Relaxed structures from a DFT study of these cases:
- N on Si's site with added H near the interface of SiO2 on Si0.75Ge0.25(001) strained to Si
- N on Si's site near the interface of SiO2 on Si0.75Ge0.25(001) strained to Si

They can include metastable forms and reference structures, such as a clean host or a free molecule. Learned potentials proposed many of the starting structures, and made any amorphous part.

A periodic cell (Ge20H7NO69Si112, charge +1, net moment 1 μB), relaxed in r2SCAN:
209
Lattice="10.8886 0 0 0 10.8886 0 0.5327 0.1803 30.2467" pbc="T T T"
O 2.839 8.219 0.163
O 8.346 2.737 0.259
Si 4.435 4.14 0.639
Si 1.679 7.124 0.596
Si 3.96 9.342 0.63
Si 1.304 1.31 0.713
Si 7.274 1.588 0.768
Si 9.462 3.806 0.841
Si 7.488 7.413 0.777
Si 9.181 9.144 0.777
Si 2.838 5.442 1.851
Si 2.852 0.066 1.971
Si 8.348 5.553 1.979
Si 0.139 8.231 1.988
Si 5.606 8.232 1.95
Si 5.712 2.795 2.063
Si 8.321 10.894 2.122
Si 0.067 2.636 2.183
Si 4.238 1.429 3.328
Si 1.524 4.095 3.321
Si 4.228 6.802 3.268
Si 7.026 4.178 3.41
Si 9.73 6.834 3.383
Si 1.522 9.583 3.366
Si 6.878 9.58 3.413
Si 9.638 1.334 3.551
Si 2.9 2.786 4.712
Ge 5.546 5.461 4.748
Si 2.934 8.208 4.693
Si 8.324 8.216 4.711
Ge 5.535 0.048 4.792
Si 8.347 2.826 4.826
Ge 0.166 5.439 4.766
Ge 0.164 10.861 4.839
Ge 1.577 6.845 6.128
Ge 6.962 6.859 6.131
Ge 1.551 1.428 6.16
Ge 6.939 1.454 6.17
Si 4.206 4.095 6.169
Si 9.693 4.148 6.244
Si 4.237 9.531 6.199
Si 9.646 9.514 6.175
Si 8.327 0.052 7.517
Si 0.16 8.182 7.511
Si 2.879 10.899 7.539
Si 0.154 2.763 7.566
Si 5.568 2.78 7.564
Si 2.893 5.47 7.556
Si 8.294 5.531 7.594
Si 5.643 8.188 7.597
Si 4.24 1.363 8.881
Si 9.665 1.402 8.917
Si 1.499 4.125 8.906
Si 6.96 4.109 8.918
Si 4.234 6.843 8.929
Si 9.593 6.999 8.948
Si 1.507 9.54 8.888
Si 7.123 9.492 8.946
H 9.379 9.255 9.153
N 8.773 8.65 9.725
Si 2.89 2.743 10.266
Si 8.305 2.754 10.294
Ge 5.591 5.455 10.311
Ge 10.938 5.482 10.297
Si 2.859 8.205 10.275
Ge 5.602 10.848 10.293
Ge 11.007 10.872 10.308
Si 9.477 9.356 11.431
Ge 1.545 1.377 11.686
Ge 6.887 1.431 11.706
Si 4.218 4.064 11.701
Si 9.642 4.067 11.715
Ge 1.528 6.789 11.677
Si 4.171 9.551 11.691
Ge 6.962 6.802 11.788
Si 10.84 8.053 12.916
Si 8.171 10.724 12.886
Si 11.025 2.7 13.039
Si 5.531 8.216 13.026
Si 2.896 5.406 13.072
Si 8.313 5.389 13.134
Si 2.844 10.884 13.129
Si 5.509 2.764 13.167
Si 9.594 1.194 14.16
Si 1.345 9.404 14.24
Si 1.534 4.036 14.411
Si 4.248 6.838 14.388
Si 6.859 9.507 14.431
Si 6.938 4.093 14.524
Si 9.62 6.777 14.5
Si 4.16 1.396 14.565
Si 8.352 2.559 15.626
Si 2.739 8.126 15.648
Si 10.87 10.718 15.566
Ge 11.058 5.382 15.815
Si 8.249 8.199 15.804
Si 3.007 2.955 15.945
Ge 5.76 5.716 15.867
Ge 5.549 10.889 15.906
O 1.042 0.868 16.261
Si 10.032 3.557 16.923
Si 7.277 1.133 17.142
Si 4.186 4.581 17.098
Si 1.781 6.552 17.116
Si 3.897 9.576 17.056
Si 9.398 9.735 17.096
Si 0.781 1.972 17.424
O 2.287 2.596 17.43
Ge 6.919 7.178 17.514
O 3.002 5.593 17.638
O 8.346 10.88 17.647
H 2.974 10.516 17.75
H 9.52 3.911 18.258
O 6.801 2.025 18.415
O 4.987 3.965 18.371
O 1.09 7.214 18.427
O 9.979 8.953 18.412
Si 5.287 8.555 18.6
O 11.181 1.183 18.745
Si 6.307 3.402 19.113
O 7.524 4.482 19.146
O 9.584 6.402 19.174
Si 10.62 7.663 19.173
Si 8.003 6.026 19.391
O 5.859 9.87 19.419
O 4.726 7.522 19.749
Si 10.923 1.229 20.342
O 5.858 3.086 20.612
O 9.335 1.18 20.709
O 11.027 8.131 20.662
O 0.69 2.599 20.86
Si 5.62 10.408 20.94
O 4.633 0.79 21.038
O 7.753 6.338 20.974
O 0.705 10.768 20.953
O 3.268 2.991 21.241
Si 4.549 7.661 21.364
Si 4.716 2.347 21.481
O 7.042 10.876 21.516
O 1.58 4.968 21.63
Si 10.935 9.439 21.614
O 3.025 7.268 21.723
Si 8.587 0.258 21.829
Si 1.781 3.349 21.781
O 4.933 9.188 21.765
O 9.357 9.723 21.873
O 5.514 6.661 22.177
Si 7.014 6.117 22.411
Si 2.317 6.074 22.556
O 6.996 4.557 22.863
O 5.215 2.538 23.01
O 0.797 9.164 23.007
O 8.703 0.988 23.256
O 1.51 2.813 23.278
O 3.466 5.256 23.35
O 7.687 6.98 23.605
O 1.325 6.69 23.665
Si 6.211 3.516 23.84
H 1.957 3.218 24.029
Si 0.658 8.067 24.183
O 10.004 7.771 24.471
Si 8.096 1.228 24.726
O 7.21 2.582 24.698
O 5.35 4.39 24.896
Si 3.925 5.14 24.885
Si 8.576 7.234 24.935
O 7.204 10.817 25.155
O 1.35 8.614 25.519
O 2.762 4.223 25.556
O 4.052 6.599 25.558
O 9.345 1.463 25.729
O 8.734 5.829 25.743
O 7.951 8.373 25.914
O 5.438 8.862 25.962
H 2.811 10.609 26.067
Si 6.891 9.575 26.157
O 0.772 2.716 26.406
Si 4.543 7.688 26.653
Si 2.136 9.449 26.657
Si 10.162 2.259 26.866
Si 2.05 3.592 26.859
O 9.359 3.631 27.22
Si 8.98 5.212 27.22
O 3.245 8.423 27.29
O 3.132 2.645 27.597
O 5.304 4.185 27.663
O 6.946 10.207 27.659
O 1.652 4.812 27.834
O 5.402 6.866 27.769
O 1.087 9.975 27.779
O 10.197 6.052 27.92
O 5.399 1.481 27.983
O 10.344 1.212 28.1
O 7.618 5.404 28.066
Si 4.589 2.851 28.259
Si 6.034 5.483 28.332
Si 6.179 0.262 28.723
Si 0.594 5.567 28.786
Si 11.035 10.803 28.797
O 9.937 9.791 29.447
O 1.386 6.775 29.519
O 5.123 10.228 29.543
H 7.749 7.36 29.587
O 7.245 0.954 29.72
O 4.451 3.145 29.853
O 10.933 4.5 29.862
O 5.785 5.404 29.945
H 2.374 2.466 30.009
O 0.995 0.391 30.088

A periodic cell (Ge20H7NO69Si112, charge -1, net moment 1 μB), relaxed in r2SCAN:
209
Lattice="10.8886 0 0 0 10.8886 0 0.5327 0.1803 30.2467" pbc="T T T"
O 2.851 8.228 0.157
O 8.357 2.744 0.257
Si 1.693 7.133 0.612
Si 3.972 9.349 0.645
Si 1.321 1.324 0.728
Si 4.448 4.148 0.657
Si 7.285 1.598 0.783
Si 7.502 7.424 0.786
Si 9.196 9.152 0.784
Si 9.468 3.817 0.853
Si 2.853 5.452 1.866
Si 2.868 0.076 1.982
Si 8.361 5.564 1.992
Si 0.151 8.243 1.997
Si 5.621 8.242 1.962
Si 8.337 0.013 2.127
Si 5.727 2.807 2.08
Si 0.076 2.649 2.191
Si 4.255 1.438 3.346
Si 1.536 4.108 3.337
Si 4.246 6.814 3.285
Si 7.039 4.195 3.429
Si 9.744 6.848 3.396
Si 1.536 9.591 3.375
Si 6.895 9.592 3.425
Si 9.646 1.348 3.559
Si 2.917 2.801 4.727
Si 2.947 8.219 4.704
Si 8.336 8.225 4.727
Ge 5.559 0.063 4.811
Si 8.358 2.837 4.84
Ge 0.182 5.458 4.784
Ge 5.569 5.485 4.775
Ge 0.182 10.88 4.839
Ge 1.567 1.441 6.173
Ge 6.964 1.462 6.202
Si 4.224 4.111 6.187
Ge 1.591 6.867 6.155
Ge 6.983 6.879 6.172
Si 4.264 9.53 6.207
Si 9.669 9.535 6.173
Si 9.695 4.172 6.254
Si 8.367 0.057 7.53
Si 0.175 8.226 7.518
Si 2.918 10.918 7.538
Si 0.174 2.796 7.567
Si 5.589 2.805 7.588
Si 2.92 5.488 7.582
Si 8.349 5.568 7.633
Si 5.677 8.242 7.634
Si 4.25 1.387 8.901
Si 9.684 1.432 8.904
Si 1.52 4.135 8.928
Si 6.974 4.15 8.942
Si 1.545 9.558 8.873
Si 4.276 6.854 8.954
Si 9.64 7.076 8.962
Si 7.197 9.523 8.966
N 8.641 8.503 9.836
Si 2.879 2.733 10.266
Si 8.302 2.756 10.291
Ge 10.923 5.485 10.256
Si 2.865 8.201 10.275
Ge 5.603 10.832 10.25
Ge 11.005 10.865 10.251
Ge 5.599 5.46 10.379
H 8.015 7.872 10.453
Si 9.501 9.362 11.352
Ge 1.521 1.35 11.667
Ge 6.877 1.406 11.689
Si 4.204 4.048 11.69
Si 9.629 4.08 11.709
Ge 1.512 6.774 11.661
Si 4.188 9.537 11.687
Ge 7 6.834 11.805
Si 8.188 10.686 12.837
Si 10.812 8.06 12.871
Si 11.002 2.689 13.015
Si 5.493 8.152 13.031
Si 2.881 5.391 13.06
Si 8.257 5.354 13.137
Si 2.833 10.858 13.109
Si 5.498 2.743 13.152
Si 9.565 1.179 14.137
Si 1.322 9.378 14.223
Si 1.517 4.015 14.388
Si 4.194 6.843 14.398
Si 6.843 9.48 14.385
Si 4.147 1.373 14.543
Si 6.933 4.051 14.525
Si 9.602 6.753 14.455
Si 10.843 10.701 15.534
Si 8.332 2.521 15.63
Si 2.692 8.112 15.671
Ge 11.044 5.372 15.789
Ge 5.729 5.69 15.84
Si 8.237 8.176 15.767
Si 2.992 2.935 15.918
Ge 5.55 10.867 15.879
O 1.017 0.826 16.272
Si 10.014 3.544 16.898
Si 3.891 9.564 17.042
Si 7.272 1.093 17.137
Si 4.169 4.557 17.077
Si 1.761 6.521 17.117
Si 9.379 9.701 17.063
Si 0.762 1.963 17.396
O 2.271 2.573 17.412
Ge 6.895 7.157 17.475
O 2.987 5.562 17.641
O 8.327 10.83 17.664
H 3.001 10.513 17.77
H 9.529 3.891 18.248
O 6.793 1.985 18.427
O 4.964 3.923 18.358
O 9.986 8.922 18.383
O 1.079 7.143 18.462
Si 5.284 8.539 18.576
O 11.171 1.203 18.747
Si 6.29 3.372 19.089
O 7.5 4.46 19.145
O 9.554 6.38 19.177
Si 10.6 7.631 19.153
Si 7.965 6.015 19.356
O 5.859 9.847 19.425
O 4.727 7.513 19.75
Si 10.903 1.224 20.33
O 5.841 3.073 20.602
O 9.315 1.174 20.706
O 10.991 8.111 20.653
O 0.665 2.579 20.899
Si 5.607 10.395 20.931
O 0.677 10.755 20.939
O 4.617 0.776 21.038
O 7.721 6.33 20.953
O 3.252 2.976 21.255
Si 4.543 7.655 21.355
Si 4.706 2.334 21.47
O 7.02 10.875 21.533
O 1.566 4.955 21.645
Si 10.908 9.424 21.591
O 3.017 7.258 21.72
Si 8.57 0.251 21.822
Si 1.767 3.335 21.795
O 4.917 9.183 21.77
O 9.334 9.714 21.872
O 5.5 6.663 22.194
Si 7.004 6.114 22.392
Si 2.31 6.068 22.553
O 6.988 4.554 22.855
O 5.209 2.529 23.003
O 0.781 9.157 22.985
O 8.703 0.98 23.253
O 1.509 2.816 23.304
O 3.459 5.251 23.351
O 7.691 6.969 23.591
O 1.323 6.691 23.666
Si 6.205 3.51 23.825
H 1.968 3.232 24.041
Si 0.654 8.072 24.169
O 10.003 7.773 24.47
Si 8.099 1.231 24.721
O 7.21 2.583 24.685
O 5.347 4.383 24.888
Si 3.928 5.141 24.883
Si 8.572 7.234 24.924
O 7.205 10.825 25.159
O 4.066 6.603 25.548
O 1.351 8.632 25.498
O 2.765 4.232 25.563
O 9.35 1.477 25.719
O 8.736 5.835 25.74
O 7.945 8.377 25.898
O 5.438 8.872 25.969
H 2.829 10.605 26.058
Si 6.893 9.583 26.164
O 0.78 2.724 26.41
Si 2.138 9.454 26.647
Si 4.547 7.689 26.653
Si 10.168 2.266 26.865
Si 2.058 3.6 26.871
O 9.364 3.639 27.209
Si 8.99 5.222 27.22
O 3.238 8.415 27.276
O 3.145 2.653 27.598
O 5.317 4.189 27.658
O 6.956 10.215 27.661
O 1.66 4.823 27.837
O 5.408 6.866 27.762
O 1.089 9.991 27.758
O 10.213 6.061 27.908
O 5.406 1.483 27.98
O 10.344 1.214 28.09
O 7.626 5.412 28.059
Si 4.603 2.856 28.268
Si 6.043 5.486 28.339
Si 6.188 0.269 28.736
Si 0.601 5.577 28.797
Si 11.048 10.814 28.799
O 9.958 9.8 29.445
O 1.398 6.783 29.523
O 5.134 10.229 29.541
H 7.762 7.373 29.593
O 7.254 0.973 29.718
O 4.472 3.154 29.854
O 10.924 4.504 29.851
O 5.794 5.408 29.943
H 2.393 2.485 30.028
O 1.028 0.417 30.061

A periodic cell (Ge20H7NO69Si112, charge -1, net moment 1 μB), relaxed in r2SCAN:
209
Lattice="10.8886 0 0 0 10.8886 0 0.5327 0.1803 30.2467" pbc="T T T"
O 2.862 8.171 0.155
O 8.37 2.681 0.257
Si 1.707 7.078 0.621
Si 1.339 1.255 0.739
Si 4.462 4.097 0.658
Si 3.978 9.29 0.657
Si 7.294 1.542 0.789
Si 7.521 7.343 0.793
Si 9.204 9.073 0.769
Si 9.484 3.745 0.864
Si 2.87 5.391 1.861
Si 8.371 5.479 2.009
Si 0.155 8.175 2.003
Si 5.639 8.179 1.95
Si 2.868 10.887 2.007
Si 5.73 2.745 2.083
Si 8.332 10.807 2.105
Si 0.087 2.567 2.193
Si 1.559 4.029 3.313
Si 4.276 6.751 3.268
Si 4.265 1.37 3.35
Si 7.061 4.093 3.447
Si 9.747 6.779 3.4
Si 1.542 9.507 3.401
Si 6.9 9.518 3.435
Si 9.656 1.222 3.525
Si 2.922 2.728 4.714
Ge 0.19 5.359 4.749
Si 2.991 8.142 4.692
Si 8.342 8.158 4.729
Si 8.348 2.652 4.807
Ge 5.591 5.423 4.766
Ge 5.551 10.871 4.827
Ge 0.153 10.773 4.868
Si 9.722 3.967 6.142
Ge 1.625 6.78 6.088
Ge 1.573 1.35 6.153
Si 4.245 4.041 6.157
Ge 7.005 6.816 6.187
Si 9.642 9.428 6.233
Si 4.266 9.457 6.244
Ge 6.982 1.311 6.273
Si 8.366 5.323 7.453
Si 2.922 5.405 7.531
Si 0.21 8.091 7.464
Si 0.17 2.674 7.553
Si 5.58 2.727 7.566
Si 2.876 10.83 7.553
Si 5.695 8.176 7.682
Si 8.318 10.746 7.695
Si 9.832 6.604 8.715
Si 4.204 1.359 8.875
Si 9.644 1.367 8.911
Si 1.585 4.003 8.869
Si 6.983 4.084 8.886
Si 4.204 6.835 8.901
Si 1.463 9.485 8.881
Si 7.051 9.425 9.274
H 8.985 7.447 9.578
Ge 0.195 5.322 10.231
Si 2.903 2.7 10.277
Si 8.295 2.744 10.286
Ge 5.645 5.525 10.257
Si 2.84 8.205 10.27
Ge 10.86 10.746 10.283
Ge 5.516 10.921 10.306
N 7.865 8.64 10.674
Ge 1.435 1.347 11.648
Ge 1.462 6.817 11.647
Ge 6.989 7.126 11.62
Si 9.219 9.408 11.558
Ge 6.848 1.476 11.726
Si 4.225 4.135 11.673
Si 9.634 4.104 11.666
Si 4.094 9.618 11.693
Si 10.76 8.116 12.88
Si 10.986 2.748 13.018
Si 2.871 5.468 13.039
Si 8.324 5.567 12.985
Si 5.477 8.313 13.018
Si 8.159 10.882 13.019
Si 2.771 10.938 13.126
Si 5.483 2.842 13.16
Si 9.561 1.345 14.248
Si 1.279 9.454 14.216
Si 1.52 4.078 14.367
Si 6.94 4.242 14.415
Si 4.205 6.92 14.357
Si 6.807 9.588 14.449
Si 4.119 1.461 14.542
Si 9.602 6.84 14.486
Si 2.697 8.2 15.627
Si 10.833 10.783 15.562
Si 8.305 2.728 15.653
Ge 11.042 5.422 15.776
Ge 5.723 5.784 15.817
Si 8.212 8.259 15.789
Si 2.974 3.013 15.923
Ge 5.487 10.959 15.916
O 1.041 0.873 16.301
Si 10.025 3.635 16.95
Si 7.225 1.223 17.113
Si 4.161 4.645 17.055
Si 1.756 6.608 17.067
Si 3.854 9.625 17.071
Si 9.351 9.805 17.072
Si 0.761 2.02 17.413
O 2.259 2.659 17.422
Ge 6.882 7.22 17.484
O 2.985 5.665 17.612
O 8.31 10.974 17.61
H 2.934 10.524 17.822
O 4.958 4.035 18.344
H 9.618 4.01 18.319
O 6.751 2.066 18.433
O 1.043 7.268 18.378
O 9.927 9.029 18.409
Si 5.266 8.581 18.582
O 11.166 1.254 18.758
Si 6.266 3.461 19.09
O 7.498 4.522 19.136
Si 10.582 7.724 19.127
O 9.543 6.466 19.159
Si 7.963 6.076 19.361
O 5.859 9.884 19.421
O 4.725 7.55 19.758
Si 10.894 1.269 20.343
O 5.801 3.163 20.596
O 11.021 8.17 20.622
O 9.306 1.204 20.716
O 0.64 2.633 20.903
Si 5.608 10.433 20.928
O 4.63 0.824 21.01
O 7.733 6.361 20.963
O 0.68 10.808 20.955
O 3.229 2.988 21.264
Si 4.551 7.691 21.366
Si 4.696 2.377 21.464
O 7.021 10.899 21.534
O 1.573 4.992 21.638
Si 10.918 9.461 21.587
O 3.03 7.285 21.735
Si 8.571 0.267 21.827
Si 1.751 3.372 21.803
O 4.911 9.226 21.768
O 9.339 9.731 21.852
O 5.517 6.706 22.202
Si 7.014 6.137 22.404
Si 2.321 6.091 22.561
O 6.987 4.574 22.859
O 5.214 2.547 22.992
O 0.785 9.176 22.977
O 8.707 0.968 23.269
O 1.478 2.856 23.308
O 3.462 5.26 23.355
O 7.716 6.976 23.602
O 1.326 6.71 23.666
Si 6.21 3.519 23.826
H 1.942 3.254 24.052
Si 0.667 8.095 24.17
O 10.019 7.8 24.485
Si 8.089 1.218 24.733
O 7.209 2.578 24.677
O 5.346 4.381 24.89
Si 3.92 5.127 24.89
Si 8.596 7.236 24.938
O 7.19 10.812 25.166
O 1.39 8.657 25.48
O 2.759 4.201 25.552
O 4.046 6.582 25.566
O 9.335 1.452 25.737
O 8.774 5.832 25.742
O 7.956 8.37 25.91
O 5.442 8.835 25.968
H 2.869 10.61 26.095
Si 6.888 9.564 26.17
O 0.78 2.682 26.404
Si 4.546 7.664 26.667
Si 2.161 9.455 26.657
Si 10.169 2.237 26.876
Si 2.054 3.565 26.864
O 9.376 3.619 27.207
Si 9 5.202 27.223
O 3.245 8.403 27.289
O 3.143 2.623 27.59
O 5.312 4.154 27.653
O 1.091 9.975 27.75
O 6.944 10.183 27.669
O 1.646 4.787 27.825
O 5.402 6.833 27.772
O 10.21 6.032 27.938
O 5.396 1.443 27.976
O 7.619 5.38 28.031
O 10.346 1.186 28.102
Si 4.6 2.82 28.265
Si 6.041 5.447 28.337
Si 6.176 0.235 28.746
Si 0.603 5.531 28.812
Si 11.047 10.777 28.805
O 9.965 9.745 29.433
O 1.412 6.728 29.532
H 7.774 7.278 29.605
O 5.124 10.198 29.557
O 7.246 0.943 29.715
O 4.475 3.113 29.85
O 10.936 4.447 29.86
O 5.811 5.354 29.942
H 2.425 2.406 30.039
O 1.029 0.362 30.07

A periodic cell (Ge20H7NO69Si112, charge -2), relaxed in r2SCAN:
209
Lattice="10.8886 0 0 0 10.8886 0 0.5327 0.1803 30.2467" pbc="T T T"
O 2.851 8.199 0.152
O 8.36 2.711 0.256
Si 1.696 7.104 0.622
Si 3.972 9.319 0.65
Si 1.328 1.294 0.723
Si 4.445 4.122 0.655
Si 7.283 1.57 0.785
Si 7.51 7.389 0.761
Si 9.199 9.109 0.762
Si 9.475 3.78 0.858
Si 2.86 5.422 1.868
Si 5.635 8.207 1.945
Si 2.862 0.043 1.987
Si 8.369 5.54 1.979
Si 0.151 8.214 1.999
Si 5.722 2.782 2.077
Si 8.33 10.844 2.1
Si 0.087 2.609 2.191
Si 4.249 1.411 3.345
Si 1.538 4.08 3.337
Si 4.27 6.785 3.274
Si 7.043 4.179 3.407
Si 9.742 6.821 3.402
Si 1.541 9.554 3.39
Si 6.891 9.555 3.429
Si 9.657 1.259 3.52
Si 2.913 2.77 4.732
Si 8.369 2.769 4.744
Si 2.98 8.186 4.696
Si 8.33 8.195 4.744
Ge 5.55 0.035 4.815
Ge 0.199 5.438 4.785
Ge 5.591 5.473 4.784
Ge 0.159 10.809 4.869
Ge 1.608 6.871 6.145
Ge 1.56 1.39 6.167
Ge 6.968 1.473 6.152
Si 4.227 4.097 6.177
Si 9.702 4.056 6.157
Ge 7.003 6.853 6.217
Si 4.273 9.498 6.235
Si 9.643 9.471 6.235
Si 8.333 0.086 7.515
Si 8.373 5.394 7.527
Si 0.181 2.76 7.553
Si 5.579 2.775 7.572
Si 2.934 5.485 7.573
Si 11.015 8.086 7.559
Si 2.867 10.854 7.557
Si 5.713 8.25 7.698
Si 4.198 1.387 8.877
Si 9.683 1.423 8.906
Si 1.576 4.075 8.905
Si 6.961 4.119 8.924
Si 9.682 6.717 8.888
Si 1.462 9.503 8.898
Si 4.28 6.851 8.967
Si 7.081 9.746 9.053
H 8.721 8.258 9.69
N 8.338 9.172 10.088
Si 2.919 2.748 10.28
Si 8.3 2.756 10.293
Ge 11.008 5.348 10.251
Si 2.845 8.2 10.283
Ge 5.494 10.945 10.32
Ge 10.995 10.886 10.306
Ge 5.679 5.52 10.385
Si 9.342 9.581 11.457
Ge 1.445 6.801 11.647
Ge 1.543 1.379 11.673
Ge 6.839 1.482 11.73
Si 4.225 4.128 11.684
Si 9.633 4.062 11.725
Ge 7.214 6.967 11.658
Si 4.163 9.535 11.714
Si 10.707 8.105 12.823
Si 11.013 2.702 13.038
Si 2.861 5.453 13.05
Si 5.569 8.151 12.965
Si 8.132 10.846 12.994
Si 8.235 5.374 13.108
Si 2.81 10.866 13.13
Si 5.47 2.815 13.186
Si 9.558 1.281 14.242
Si 1.258 9.392 14.202
Si 1.52 4.055 14.387
Si 9.575 6.765 14.443
Si 4.209 6.907 14.354
Si 6.799 9.509 14.417
Si 6.935 4.101 14.543
Si 4.13 1.398 14.551
Si 2.672 8.147 15.639
Si 10.827 10.725 15.561
Si 8.314 2.602 15.723
Ge 11.034 5.404 15.785
Ge 5.71 5.739 15.824
Si 8.226 8.202 15.768
Si 2.986 2.966 15.92
Ge 5.515 10.895 15.913
O 1.03 0.823 16.301
Si 10.032 3.592 16.954
Si 4.162 4.597 17.063
Si 1.755 6.555 17.096
Si 3.851 9.58 17.054
Si 9.357 9.725 17.078
Si 7.249 1.116 17.169
Si 0.769 1.981 17.402
O 2.274 2.598 17.422
Ge 6.884 7.178 17.473
O 2.979 5.599 17.639
O 8.303 10.847 17.691
H 2.965 10.494 17.83
H 9.643 3.949 18.335
O 4.962 3.961 18.345
O 1.068 7.177 18.447
O 9.962 8.949 18.407
O 6.758 1.985 18.478
Si 5.267 8.544 18.566
O 11.18 1.221 18.759
Si 6.272 3.4 19.091
O 7.499 4.47 19.145
Si 10.591 7.652 19.148
O 9.545 6.402 19.187
Si 7.954 6.031 19.348
O 5.84 9.855 19.422
O 4.726 7.52 19.758
Si 10.892 1.234 20.333
O 5.803 3.132 20.609
O 9.302 1.173 20.704
O 10.996 8.122 20.653
O 0.634 2.592 20.921
Si 5.596 10.405 20.921
O 4.619 0.797 21.028
O 7.708 6.333 20.954
O 0.669 10.771 20.954
O 3.224 2.968 21.276
Si 4.541 7.67 21.357
Si 4.692 2.353 21.468
O 7.011 10.871 21.532
O 1.558 4.966 21.642
Si 10.905 9.43 21.59
O 3.016 7.267 21.727
Si 8.56 0.248 21.817
Si 1.743 3.345 21.806
O 4.9 9.202 21.771
O 9.33 9.714 21.875
O 5.498 6.686 22.211
Si 6.999 6.121 22.392
Si 2.308 6.074 22.55
O 6.98 4.561 22.862
O 5.202 2.532 23.003
O 0.777 9.162 22.986
O 8.69 0.977 23.25
O 1.475 2.844 23.32
O 3.453 5.25 23.347
O 7.702 6.967 23.592
O 1.319 6.692 23.665
Si 6.199 3.511 23.826
H 1.943 3.255 24.054
Si 0.656 8.075 24.169
O 10.008 7.779 24.48
Si 8.089 1.224 24.718
O 7.201 2.579 24.684
O 5.337 4.379 24.889
Si 3.917 5.135 24.88
Si 8.577 7.229 24.927
O 7.196 10.816 25.157
O 4.051 6.595 25.546
O 1.366 8.632 25.491
O 2.752 4.223 25.553
O 9.342 1.464 25.714
O 8.748 5.829 25.739
O 7.946 8.37 25.899
O 5.437 8.853 25.959
H 2.85 10.598 26.056
Si 6.887 9.572 26.163
O 0.775 2.705 26.401
Si 2.15 9.451 26.645
Si 4.546 7.675 26.652
Si 10.164 2.249 26.862
Si 2.052 3.584 26.863
O 9.363 3.624 27.198
Si 8.991 5.208 27.219
O 3.243 8.408 27.277
O 3.143 2.636 27.578
O 5.313 4.168 27.645
O 1.097 9.993 27.745
O 6.945 10.199 27.658
O 1.653 4.805 27.828
O 5.407 6.845 27.753
O 10.211 6.04 27.917
O 5.394 1.46 27.968
O 7.619 5.389 28.042
O 10.339 1.195 28.082
Si 4.597 2.836 28.259
Si 6.038 5.462 28.333
Si 6.176 0.252 28.738
Si 0.6 5.55 28.806
Si 11.045 10.795 28.795
O 9.962 9.763 29.418
O 1.4 6.752 29.527
O 5.123 10.211 29.54
H 7.766 7.339 29.568
O 7.245 0.965 29.705
O 4.463 3.137 29.84
O 10.927 4.46 29.843
O 5.792 5.38 29.933
H 2.401 2.434 30.004
O 1.014 0.394 30.061
